Simulation summary

When interstitial Ir in monoclinic HfO2 (space group P21/c) (net spin 1 μB at charge 0 and 0 μB at charge -1, in a metastable form at charge -1) is calculated with r2SCAN (remark: one charge is never the lowest (negative U); the host also self-traps holes; such energies were too low in their lab check), the vertical emission energy if radiative (hole capture at charge -1) is 1.88 eV and the vertical photoionization energy (hole release from charge 0) is 4.40 eV. When Co on Si's site in 4H-SiC (space group P63mc) (on the hexagonal site of Si, net spin 3 μB at charge 0 and 4 μB at charge -1, in a metastable form at charge 0) is calculated with r2SCAN (remark: the spin is unsure; a lower electronic state was found; such energies were too low in their lab check), the vertical emission energy if radiative (electron capture at charge 0) is 1.49 eV, the vertical photoionization energy (electron release from charge -1) is 2.06 eV, the vertical emission energy if radiative (hole capture at charge -1) is 0.55 eV and the vertical photoionization energy (hole release from charge 0) is 1.12 eV. When a substitutional vanadium atom in c-Si (overall spin moment 1 μB when the defect charge is 0, 2 μB when it is -1) is calculated with HSE06 (remark: the spin is unsure; such energies were too low in their lab check), the vertical emission energy if radiative (electron capture at charge 0) is 0.89 eV, the vertical photoionization energy (electron release from charge -1) is 0.96 eV, the vertical emission energy if radiative (hole capture at charge -1) is 0.18 eV and the vertical photoionization energy (hole release from charge 0) is 0.25 eV. We ran HISS on a copper-for-silicon substitution (Cu_Si) in α-quartz SiO2 (overall spin moment 4 μB when the defect charge is +1, 3 μB when it is 0) (remark: the same atoms are lower as another defect; a lower electronic state was found; such values missed their lab check) and found that its vertical emission energy if radiative (electron capture at charge +1) is 6.32 eV, its vertical photoionization energy (electron release from charge 0) is 8.89 eV, its vertical emission energy if radiative (hole capture at charge 0) is 0.08 eV and its vertical photoionization energy (hole release from charge +1) is 2.65 eV. When Mg on Si's site next to a vacancy of N in beta-Si3N4 (space group P63/m) (on the N site with 3 Si neighbours at a mean 1.74 Å, net spin 1 μB at charge -2 and 0 μB at charge -3) is calculated with HISS (remark: the pair isn't bound at some charges; such values missed their lab check), the vertical emission energy if radiative (electron capture at charge -2) is 0.27 eV, the vertical photoionization energy (electron release from charge -3) is 2.00 eV, the vertical emission energy if radiative (hole capture at charge -3) is 4.62 eV and the vertical photoionization energy (hole release from charge -2) is 6.36 eV.